Calculated properties

1. BaSi₇P₁₀ (P1): r2SCAN rigidity modulus 41 GPa, tensile modulus 101 GPa
2. CdAs₂ (I4₁22): AFQMC on cohesion (with the RPA's size correction) AFQMC cohesive energy 2.41 eV per atom, correlation share of E_coh 70.2 %
3. ZnSrGe₂ (Cmcm): r2SCAN bulk modulus B 58 GPa
4. ordered Sb₂Se₀.₇₅S₂.₂₅ (P-1): G0W0 from r2SCAN (with r2SCAN's spin-orbit coupling added) smallest vertical gap minus band gap by single-shot GW including spin-orbit effects 0.10 eV